First-principles data

crystal  space group  case  theory  remark  result
Mn₃Co₄Ga  #229  (211) face  r²SCAN  -  surface energy 2.3 J m-2
Ba₂IrO₆  #225  neutral vacant O site, oxygen-rich environment  r²SCAN  -  formation energy E_f -0.3 eV
Zr₂CrFe₃  #6  -  r²SCAN  -  volume per atom 15 Å3/atom
Mg₃Se₂S  #9  (010) face, alternative termination  r2SCAN+rVV10  -  surface energy 0.7 J m-2
Y₂GaTe  #63  -  HSE  -  calculated band gap Eg 0.0 eV
Ta₄Nb₂W₃  #164  -  r²SCAN  -  shear modulus G 64 GPa; elastic modulus 175 GPa
Li₁₆Mn₇WTe₈O₄₈  #1  -  r2SCAN+U  -  formation energy from the elements -1.8 eV atom⁻¹
WMo  #65  -  r²SCAN  -  volume per atom 16 Å3/atom
NbV₂C₂  #166  -  r²SCAN  -  formation energy from the elements -0.6 eV atom⁻¹
Sc₆Te₂Se  #62  -  r2SCAN+rVV10  -  bulk modulus B0 79 GPa
indium tellurate  #150  -  the study of doping limits (r2SCAN, against HSE06's band edges)  -  n-type doping limit (E_CBM − EF) -1.38 eV; lowest Fermi level attainable by p-type doping, referenced to the VBM 1.51 eV
Ba3V4O13  C2/c  -  DD-r2SCANH with spin-orbit coupling  -  difference between the lowest direct and fundamental band gaps (E_dir − Eg) in DD-r2SCANH 0.04 eV
ScRh₄Si₂  #62  (410) face  r²SCAN  -  work function 4.6 eV
FeCoPt₂  #123  -  r²SCAN  -  lowest antisite pair formation energy 0.31 eV
ZnHfO₃  #148  (0001) face  r²SCAN  -  Ead (intact H₂, r2SCAN) -0.09 eV
HfPtZn2  F-43m  -  r²SCAN  -  magnetic moment 0.0 Bohr magnetons per atom
Y₅AsTe₄  #166  -  r2SCAN+rVV10  -  calculated band gap Eg 0.0 eV
monoclinic Nb6C5  C2/m  (131) surface  the study of adsorption in BEEF-vdW (on RPBE's structures)  -  Bayesian error estimate σ for the adsorption energy of hydrogen (BEEF-vdW) 0.09 eV; BEEF-vdW ensemble standard deviation of the OH adsorption energy 0.27 eV; BEEF-vdW ensemble spread of the difference between the H* and OH* binding energies 0.21 eV
Zr₅Ge₄  #193  (21-32) face  r²SCAN  -  surface energy 1.8 J m-2
Ag₂CdSiSe₂S₂  #7  -  HSE  -  calculated band gap Eg 2.1 eV
BaIn₂  #74  spin polarization neglected  r²SCAN  -  formation energy from the elements -0.7 eV atom⁻¹
BeSnAsP  #9  -  r2SCAN+rVV10  -  calculated band gap Eg 1.0 eV
SmFeCo  Imma  -  r²SCAN  -  shear modulus G 37 GPa; elastic modulus 100 GPa
LiTh₂Si₂  #127  -  r²SCAN  -  formation energy from the elements -0.6 eV atom⁻¹
Ni₃Bi₂Sb  #63  -  r²SCAN  -  magnetic moment 0.0 Bohr magnetons per atom
W₁₁MoO₃₆  #47  -  r2SCAN+rVV10  -  formation energy from the elements -2.2 eV atom⁻¹
Mg₄ZnSe₅  #160  -  r2SCAN+U, scaled to measurement  -  Mn²⁺ luminescence energy from r2SCAN+U 2.32 eV
Heusler Ru₂MnSi  -  (110) face  r²SCAN  on (110), O next to Mn and Ru, H to Ru  r2SCAN dissociative adsorption energy of H₂O (adjacent fragments) -0.81 eV
Cd₂ZnSe₃  #9  -  r²SCAN  -  magnetic moment 0.0 Bohr magnetons per atom
Lu₈Bi₇TaO₃₂  #5  -  HSE  -  formation energy from the elements -2.1 eV atom⁻¹
Ga2AlN3  Imm2  -  the study of doping limits (r2SCAN, against HSE06's band edges)  -  n-type doping limit (E_CBM − EF) -0.989 eV; lowest Fermi level attainable by p-type doping, referenced to the VBM 0.20 eV
olivine-type Mg₂SiS₄  -  spin polarization neglected  r2SCAN+rVV10  -  formation energy from the elements -1.3 eV atom⁻¹